[WC] Ga3AlN3As [P3m1], neutral N vacancy (site 3 of 3), 32-atom supercell, referenced to the pure elements (remark: doubtful: it includes the strain energy of another functional's geometry): ΔE_f = 1.6 eV
[DFT (PBEsol)] Si11C [Cm], neutral Si vacancy (site 2 of 11), Si-rich environment, 36 atoms per supercell: ΔE_f = 2.5 eV
[DFT (PBE)] Zn6S2Se3Te [P3m1], neutral S vacancy (site 1 of 2), 36-atom supercell, referenced to the pure elements (remark: doubtful: it includes the strain energy of another functional's geometry): ΔE_f = 3.2 eV
[DFT-LDA] Ge2BiSb3Te8 [P1], neutral Bi on the Sb site (next to 3 Sb and 3 Te), 28-atom supercell, referenced to the pure elements (remark: doubtful: it includes the strain energy of another functional's geometry): ΔE_f = -0.1 eV